Simulation summary

formula  space group  functional  result
tetragonal GaCrVO6  P42nm  r2SCAN+U  V–O nearest-neighbor distance 1.79 angstrom; Cr–O nearest-neighbor distance 1.88 angstrom; Ga–O nearest-neighbor distance 1.94 angstrom
monoclinic La2AgTe4  P21/m  r2SCAN+rVV10  principal component of the electric field gradient at the silver site 5.64 ×10²¹ V/m²; EFG asymmetry parameter η at the Ag site 0.37
cubic Zr3NiAl2C  Fd-3m  r²SCAN  volume 15.9 Å³/atom
Ta8W2Ru  C2/m  r²SCAN  average volume of tantalum atoms by Bader partitioning 16.2 Å^3; average volume of tungsten atoms by Bader partitioning 19.4 Å^3; average volume of ruthenium atoms by Bader partitioning 19.9 Å^3
orthorhombic K2MgCl3F  Immm  r²SCAN  m_h* (∥ a) 0.92 m_0; b-axis hole mass m_h,b 6.2 m_0; hole eff. mass (c direction) 10 m_0
orthorhombic CuInHfSeS2  Cmcm  HSE  theoretical energy gap 1.30 eV
triclinic C14H10N4  P-1  r2SCAN+rVV10  m_e* 1.30 m_0
orthorhombic BaCuGa2Si  Imm2  r²SCAN  unscreened Drude plasma energy 4.16 eV; lowest principal unscreened plasma frequency 3.13 eV; lowest volume plasmon energy E_p 12.57 eV; α_s (opaque sample) 45 %; visible light transmission (VLT) through a 10 nm film 19 %; hyperbolic bandwidth 0.00 eV
NbRh6Ga5  Immm  r²SCAN  ρλ figure of merit along the worst transport axis 77.8 ×10⁻¹⁶ Ω m²
triclinic Zr2ON2  P1  r²SCAN  formation energy relative to the convex hull 6 meV per atom; crystal binding energy relative to isolated atoms 7.16 eV per atom; density 5.76 g cm⁻³
tetragonal LaCoGeSi2  I4mm  HSE  theoretical energy gap 0.00 eV
MnCu4Zn3  R-3m  r²SCAN  unscreened plasma frequency 6.51 eV; rms electron group velocity at E_F 7.84 ×10⁵ m/s; ρ_0λ product 9.73 ×10⁻¹⁶ Ω m²; min. plasma freq. 5.66 eV; maximum Drude plasma frequency 6.89 eV; ρλ product along the best axis 8.85 ×10⁻¹⁶ Ω m²
orthorhombic Sr3ZnGa  Cmcm  r2SCAN+rVV10  wavelength of the dip in reflectivity 510 nm; reflectance at the dip 53 %
hexagonal HfTi5  P-62m  r²SCAN  unscreened plasma frequency 3.30 eV; rms electron group velocity at E_F 2.95 ×10⁵ m/s; ρ_0λ product 14.2 ×10⁻¹⁶ Ω m²
Sc3ZnAl2  P4/mmm  r²SCAN  Sc 3d orbital occupancy per atom 2.0; occupied Sc 3d band centre relative to E_F -1.70 eV; Zn 3d orbital occupancy per atom 9.9; occupied Zn 3d band centre relative to E_F -7.32 eV; Al 3p orbital occupancy per atom 2.5; occupied Al 3p band centre relative to E_F -2.52 eV
monoclinic BaCaVF7  P21/c  r2SCAN+U  Ba 5p orbital occupancy per atom 6.0; centroid of the occupied Ba 5p PDOS (E_VBM = 0) -11.33 eV; V 3d orbital occupancy per atom 2.9; centroid of the occupied V 3d PDOS (E_VBM = 0) -2.37 eV; F 2p orbital occupancy per atom 5.7; centroid of the occupied F 2p PDOS (E_VBM = 0) -4.49 eV
BaMg3In3  Pmmn  r²SCAN  CIELAB lightness 85; a* -1; b* value -4; C*_ab 4
orthorhombic sodium pentafluorotellurate(IV)  Pnma  r²SCAN  m_e* 1.10 m_0
tetragonal Y2AuZn7  P-4m2  r²SCAN  orbital-resolved DOS at E_F for Y 4d (eV⁻¹ per Y atom) 1.26; orbital-resolved DOS at E_F for Au 5d (eV⁻¹ per Au atom) 0.087; orbital-resolved DOS at E_F for Zn 3d (eV⁻¹ per Zn atom) 0.011
Hf2ZrN  Cmmm  r²SCAN  Hf–N nearest-neighbor distance 2.17 angstrom; Zr–N nearest-neighbor distance 2.43 angstrom
rhombohedral TiSb3(PO4)6  R3  r2SCAN+U  formation energy per atom -2.27 eV per atom
cubic WAl6Ge  Pm-3  r²SCAN  B_0 125 GPa
monoclinic NaUGeO5  C2/c  r2SCAN+U  magnitude of the Ge quadrupole coupling constant 9.47 MHz; highest zero-field quadrupole resonance frequency of the Ge nuclei 1.47 MHz
tetragonal Na5Er4Si4O16F  I-4  r²SCAN  Er 5d orbital occupancy per atom 1.2; centroid of the occupied Er 5d PDOS (E_VBM = 0) -2.79 eV; Si 3p orbital occupancy per atom 0.9; centroid of the occupied Si 3p PDOS (E_VBM = 0) -3.60 eV; O 2p orbital occupancy per atom 5.1; centroid of the occupied O 2p PDOS (E_VBM = 0) -1.99 eV